{"formula": "Cs2Li2ThSe4", "sg": "C2/m", "case": "neutral Cs vacancy, 27-atom cell, from the pure elements", "xc": "DFT (PBEsol)", "ΔEf [eV]": 3.34}